Simulation summary

The Au_Ga defect in wurtzite gallium(III) nitride in P63mc (charge state +1, 3 unpaired electrons) was studied in r2SCAN + T-matrix (remark: not checked against measurements; the defect's scattering is probably a little low; a charged defect's resonance can depend on the cell's size; leaves out scattering by the defect's spin or reorientation), where its first (lowest) phonon-scattering resonance frequency, from phase shifts, whether sharp or broad equals 2.2 THz.
The Be_C defect in zinc-blende carborundum (+4 charge state, Be relaxes to an interstitial-like position next to the vacated site) was studied in r2SCAN + T-matrix (remark: not checked against measurements; the defect's scattering is probably a little low; a charged defect's resonance can depend on the cell's size), where its first (lowest) phonon-scattering resonance frequency, from phase shifts, whether sharp or broad equals 6.3 THz.